{"compound": "trigonal La3Mg2Ga", "space_group": "P-3m1, trigonal", "method": "DFT (r2SCAN)", "field gradient Vzz (Mg) [×10²¹ V/m²]": 0.10, "field gradient's asymmetry (Mg)": 0.00, "quadrupole coupling size (Mg) [MHz]": 0.472, "highest NQR line (Mg) [MHz]": 0.142, "field gradient Vzz (Ga) [×10²¹ V/m²]": 0.15, "field gradient's asymmetry (Ga)": 0.00}
{"compound": "CeCrOS2", "space_group": "C2/m", "method": "DFT (r2SCAN)", "site moments (Ce) [μB]": 0.86}